Simulation summary

| compound | case | method | remark | mean initial-state Ge 2p core-level shift (CLS), referenced to the average BE inside the Ge [eV] | minimum initial-state ΔBE(Ge 2p) vs. mean line in the Ge interior [eV] | highest initial-state germanium 2p binding energy minus the corresponding mean inside the Ge [eV] |
|---|---|---|---|---|---|---|
| GeO2 film on the Ge(001) substrate in model 2 | model's 6 Ge atoms bonded to three Ge and one O in the Ge in a stack | PBEsol on HSE06 geometries | atoms' shifts narrowly missed their lab check; one small model of the interface | 0.08 | -0.10 | 0.17 |